{"compound": "CoCr5", "space_group": "Cmmm", "method": "rMS-RPBEl", "remark": "doubtful", "average DOS within approximately ±0.2 eV of the Fermi level [states/eV per atom]": 0.574, "spin polarization near the Fermi level [%]": 60.24, "maximum spin magnetic moment on a single atom [μ_B]": 1.679}
{"compound": "VPt2SSe5", "space_group": "P3m1", "method": "rVV10", "average DOS within approximately ±0.2 eV of the Fermi level [states/eV per atom]": 0.408, "spin polarization near the Fermi level [%]": 66.89, "Hill shear modulus [GPa]": 24.18, "VRH Young's modulus [GPa]": 62.94, "elastic stiffness constant C11 [GPa]": 126.7, "elastic stiffness constant C12 [GPa]": 59.71}
{"compound": "BGaV2", "space_group": "P63/mmc", "method": "DFT (LDA)", "average DOS within approximately ±0.2 eV of the Fermi level [states/eV per atom]": 0.367}
{"compound": "CMn2P2Sr2", "space_group": "C2/m", "method": "MS-B86bl", "remark": "doubtful: the average over energy may be far from the value at the Fermi level itself, and can even change the other way", "average DOS within approximately ±0.2 eV of the Fermi level [states/eV per atom]": 0.630}
{"compound": "HfNi5", "space_group": "Cmmm", "method": "r²SCAN+rVV10", "average DOS within approximately ±0.2 eV of the Fermi level [states/eV per atom]": 1.008}
{"compound": "OsO3 (osmium trioxide)", "space_group": "P6/mmm", "method": "DFT-r2SCAN", "average DOS within approximately ±0.2 eV of the Fermi level [states/eV per atom]": 0.454, "average electron speed at the Fermi level [10⁵ m/s]": 6.168}
{"compound": "Co2HfPd2Zn2Zr", "space_group": "P-4m2", "method": "TM", "average DOS within approximately ±0.2 eV of the Fermi level [states/eV per atom]": 0.626}
{"compound": "AlPd2Pt", "space_group": "Fmmm", "system": "-2% [100] uniaxial strain", "method": "DFT-PBEsol", "average DOS within approximately ±0.2 eV of the Fermi level [states/eV per atom]": 0.603, "strain energy per atom [meV atom⁻¹]": 0.684, "axial stress under uniaxial loading (tensile positive) [GPa]": -0.751}
{"compound": "Cu3Ag", "space_group": "Pm-3m", "system": "on the lattice of Pt3Ag", "method": "N12-SX", "average DOS within approximately ±0.2 eV of the Fermi level [states/eV per atom]": 0.305, "average electron speed at the Fermi level [10⁵ m/s]": 10.86}
{"compound": "Hf2ReS3Se3", "space_group": "Cm", "system": "-0.5% (001) biaxial strain", "method": "r²SCAN+D3(BJ)", "average DOS within approximately ±0.2 eV of the Fermi level [states/eV per atom]": 0.172, "strain energy per atom [meV atom⁻¹]": 0.372, "average in-plane stress (tensile positive) [GPa]": -0.537}
{"compound": "NiSe2 (nickel diselenide)", "space_group": "C2/m", "system": "(001)-plane biaxial strain: +3.6%, cell clamped out of plane", "method": "r²SCAN+rVV10", "average DOS within approximately ±0.2 eV of the Fermi level [states/eV per atom]": 0.552}
{"compound": "B20 PtAl", "space_group": "P213", "method": "DFT-PBEsol", "average DOS within approximately ±0.2 eV of the Fermi level [states/eV per atom]": 0.202}
{"compound": "Nb3Ni5Ti2", "space_group": "P4/mmm", "method": "rVV10", "average DOS within approximately ±0.2 eV of the Fermi level [states/eV per atom]": 1.059}
{"compound": "Ru3V", "space_group": "I4/mmm", "method": "WC", "average DOS within approximately ±0.2 eV of the Fermi level [states/eV per atom]": 1.120, "average electron speed at the Fermi level [10⁵ m/s]": 4.222}
{"compound": "CrNb4", "space_group": "I4/m", "system": "keeping the TaNb4 lattice", "method": "vdW-DF3-opt2", "average DOS within approximately ±0.2 eV of the Fermi level [states/eV per atom]": 1.406}
{"compound": "NbPt3", "space_group": "I4/mmm", "method": "revTPSS", "average DOS within approximately ±0.2 eV of the Fermi level [states/eV per atom]": 0.511, "average electron speed at the Fermi level [10⁵ m/s]": 4.649}